Simulation summary

formula; space group; experimental value; method; result
Y13La3O24; No. 1; -; r2SCAN; "electron density-of-states effective mass 0.63 mₑ; conduction-band effective DOS at 300 K 1.2e+19 cm^-3; energy separation between the two lowest conduction bands 0.53 eV; hole effective mass mp* 7.4 mₑ; hole density-of-states effective mass 7.9 mₑ; valence-band effective DOS at 300 K 5.6e+20 cm^-3"
HfMgN2; No. 141; -; r2SCAN; "electron density-of-states effective mass 0.38 mₑ; conduction-band effective DOS at 300 K 5.8e+18 cm^-3; energy separation between the two lowest conduction bands 2.04 eV; hole effective mass mp* 0.64 mₑ; hole density-of-states effective mass 1.4 mₑ; valence-band effective DOS at 300 K 4e+19 cm^-3"
Al2Sr3P4; No. 15; -; r2SCAN; "electron density-of-states effective mass 0.82 mₑ; conduction-band effective DOS at 300 K 1.9e+19 cm^-3; energy separation between the two lowest conduction bands 0.09 eV; hole effective mass mp* 0.50 mₑ; hole density-of-states effective mass 0.65 mₑ; valence-band effective DOS at 300 K 1.3e+19 cm^-3"
LiCrVP4O14; No. 1; -; r2SCAN+U; "electron density-of-states effective mass 7.0 mₑ; conduction-band effective DOS at 300 K 4.6e+20 cm^-3; energy separation to the next conduction band of the same spin 0.16 eV; energy separation to the opposite-spin conduction band minimum 0.87 eV; hole effective mass mp* 8.7 mₑ; hole density-of-states effective mass 7.6 mₑ"
RhInF6; No. 148; -; r2SCAN; "electron density-of-states effective mass 4.9 mₑ; conduction-band effective DOS at 300 K 2.7e+20 cm^-3; energy separation between the two lowest conduction bands 0.56 eV; hole effective mass mp* 12 mₑ; hole density-of-states effective mass 19 mₑ; valence-band effective DOS at 300 K 2e+21 cm^-3"
C11H8BrN3O; No. 2; -; r2SCAN+rVV10; "electron density-of-states effective mass 8.2 mₑ; conduction-band effective DOS at 300 K 5.9e+20 cm^-3; energy separation between the two lowest conduction bands 0.03 eV; hole effective mass mp* 4.6 mₑ; hole density-of-states effective mass 4.1 mₑ; valence-band effective DOS at 300 K 2.1e+20 cm^-3"
WO2F; No. 7; -; r2SCAN+U; "electron density-of-states effective mass 2.8 mₑ; conduction-band effective DOS at 300 K 1.2e+20 cm^-3; energy separation to the next conduction band of the same spin 0.00 eV; hole effective mass mp* 1.8 mₑ; hole density-of-states effective mass 5.5 mₑ; valence-band effective DOS at 300 K 3.3e+20 cm^-3"
SnSrLi2Se4; No. 121; -; r2SCAN+rVV10; "electron density-of-states effective mass 0.53 mₑ; conduction-band effective DOS at 300 K 9.7e+18 cm^-3; energy separation between the two lowest conduction bands 1.73 eV; hole effective mass mp* 0.72 mₑ; hole density-of-states effective mass 0.76 mₑ; valence-band effective DOS at 300 K 1.7e+19 cm^-3"
Tl2PbBe2F8; R-3m; -; r2SCAN+rVV10; "electron density-of-states effective mass 4.2 mₑ; conduction-band effective DOS at 300 K 2.2e+20 cm^-3; energy separation between the two lowest conduction bands 0.70 eV; hole effective mass mp* 4.5 mₑ; hole density-of-states effective mass 14 mₑ; valence-band effective DOS at 300 K 1.3e+21 cm^-3"
Bi3SbO7; No. 20; -; r2SCAN; "electron density-of-states effective mass 0.61 mₑ; conduction-band effective DOS at 300 K 1.2e+19 cm^-3; energy separation between the two lowest conduction bands 0.27 eV; hole effective mass mp* 2.2 mₑ; hole density-of-states effective mass 3.9 mₑ; valence-band effective DOS at 300 K 1.9e+20 cm^-3"
TaBa3KO6; No. 167; -; r2SCAN; "electron density-of-states effective mass 2.8 mₑ; conduction-band effective DOS at 300 K 1.2e+20 cm^-3; energy separation between the two lowest conduction bands 0.24 eV; hole effective mass mp* 7.6 mₑ; hole density-of-states effective mass 19 mₑ; valence-band effective DOS at 300 K 2.1e+21 cm^-3"
9R-ZnS; -; ZnS (phase not stated): hole mass 0.59 m_e; r2SCAN; "electron density-of-states effective mass 0.20 mₑ; conduction-band effective DOS at 300 K 2.3e+18 cm^-3; energy separation between the two lowest conduction bands 1.01 eV; hole effective mass mp* 1.0 mₑ; hole density-of-states effective mass 1.8 mₑ; valence-band effective DOS at 300 K 5.8e+19 cm^-3"
AlTlFr2H6; No. 225; -; r2SCAN; "electron density-of-states effective mass 1.6 mₑ; conduction-band effective DOS at 300 K 5.3e+19 cm^-3; energy separation between the two lowest conduction bands 1.97 eV; hole effective mass mp* 0.43 mₑ; hole density-of-states effective mass 1.3 mₑ; valence-band effective DOS at 300 K 3.7e+19 cm^-3"
PuCdBaO5; No. 15; -; r2SCAN; "electron density-of-states effective mass 6.9 mₑ; conduction-band effective DOS at 300 K 4.6e+20 cm^-3; energy separation to the next conduction band of the same spin 0.01 eV; hole effective mass mp* 21 mₑ; hole density-of-states effective mass 11 mₑ; valence-band effective DOS at 300 K 9e+20 cm^-3"
C16H12O2S; No. 2; -; r2SCAN+rVV10; "electron density-of-states effective mass 4.8 mₑ; conduction-band effective DOS at 300 K 2.6e+20 cm^-3; energy separation between the two lowest conduction bands 0.23 eV; hole effective mass mp* 9.0 mₑ; hole density-of-states effective mass 9.4 mₑ; valence-band effective DOS at 300 K 7.3e+20 cm^-3"
Co3Zn2O8; No. 2; -; r2SCAN+U; "electron density-of-states effective mass 13 mₑ; conduction-band effective DOS at 300 K 1.2e+21 cm^-3; energy separation to the next conduction band of the same spin 0.11 eV; hole effective mass mp* 3.1 mₑ; hole density-of-states effective mass 5.1 mₑ; valence-band effective DOS at 300 K 2.9e+20 cm^-3"
Rb2UHfO6; Fm-3m; -; r2SCAN; "electron density-of-states effective mass 45 mₑ; conduction-band effective DOS at 300 K 7.5e+21 cm^-3; energy separation between the two lowest conduction bands 0.49 eV; hole effective mass mp* 2.8 mₑ; hole density-of-states effective mass 22 mₑ; valence-band effective DOS at 300 K 2.6e+21 cm^-3"
C8H14N2O9; No. 4; -; r2SCAN+rVV10; "electron density-of-states effective mass 6.7 mₑ; conduction-band effective DOS at 300 K 4.4e+20 cm^-3; energy separation between the two lowest conduction bands 0.00 eV; hole effective mass mp* 4.1 mₑ; hole density-of-states effective mass 4.3 mₑ; valence-band effective DOS at 300 K 2.2e+20 cm^-3"
SrAgCsCl4; No. 11; -; r2SCAN+rVV10; "electron density-of-states effective mass 0.46 mₑ; conduction-band effective DOS at 300 K 7.8e+18 cm^-3; energy separation between the two lowest conduction bands 1.17 eV; hole effective mass mp* 2.2 mₑ; hole density-of-states effective mass 5.4 mₑ; valence-band effective DOS at 300 K 3.1e+20 cm^-3"
Li2Cs2GeS4; No. 2; -; r2SCAN+rVV10; "electron density-of-states effective mass 0.68 mₑ; conduction-band effective DOS at 300 K 1.4e+19 cm^-3; energy separation between the two lowest conduction bands 0.54 eV; hole effective mass mp* 3.1 mₑ; hole density-of-states effective mass 6.5 mₑ; valence-band effective DOS at 300 K 4.1e+20 cm^-3"
SrZrGeO5; C2/c; -; r2SCAN; "electron density-of-states effective mass 0.55 mₑ; conduction-band effective DOS at 300 K 1e+19 cm^-3; energy separation between the two lowest conduction bands 0.74 eV; hole effective mass mp* 1.1 mₑ; hole density-of-states effective mass 5.8 mₑ; valence-band effective DOS at 300 K 3.5e+20 cm^-3"
Nd2(C2O4)(HPO3)2·4H2O; No. 2; -; r2SCAN; "electron density-of-states effective mass 15 mₑ; conduction-band effective DOS at 300 K 1.5e+21 cm^-3; energy separation between the two lowest conduction bands 2.09 eV; hole effective mass mp* 18 mₑ; hole density-of-states effective mass 17 mₑ; valence-band effective DOS at 300 K 1.8e+21 cm^-3"
NaHSeO4; No. 14; -; r2SCAN; "electron density-of-states effective mass 0.63 mₑ; conduction-band effective DOS at 300 K 1.3e+19 cm^-3; energy separation between the two lowest conduction bands 1.05 eV; hole effective mass mp* 13 mₑ; hole density-of-states effective mass 15 mₑ; valence-band effective DOS at 300 K 1.5e+21 cm^-3"
TlEuC2O6; No. 15; -; r2SCAN; "electron density-of-states effective mass 7.5 mₑ; conduction-band effective DOS at 300 K 5.1e+20 cm^-3; energy separation to the next conduction band of the same spin 0.00 eV; energy separation to the opposite-spin conduction band minimum 4.06 eV; hole effective mass mp* 2.4 mₑ; hole density-of-states effective mass 2.3 mₑ"